| Compound | Space group | Case | Theory | Remark | Result | expt. |
|---|---|---|---|---|---|---|
| CrCo3 | I4/mmm | - | GGA-PBEsol | doubtful | a-axis lattice constant 3.447 angstrom; c lattice constant 6.883 angstrom; ρ$_{calc}$ 9.290 g cm⁻³; nearest-neighbor distance averaged over all atoms 2.436 angstrom; d$_{min}$(Cr–first shell) 2.436 angstrom; longest Cr bond length in the first coordination shell 2.437 angstrom | - |
| YbFCl | P4/nmm | at 3 GPa | HSE | doubtful: two programs disagree under PBEsol | a-axis lattice constant 3.743 angstrom; c lattice constant 6.612 angstrom; ρ$_{calc}$ 8.159 g cm⁻³; nearest-neighbor distance averaged over all atoms 2.463 angstrom; d$_{min}$(F–first shell) 2.266 angstrom; longest F bond length in the first coordination shell 2.266 angstrom | YbFCl (PbFCl type (matlockite), P4/nmm) at ambient pressure: a = 3.94, c = 6.825 Å |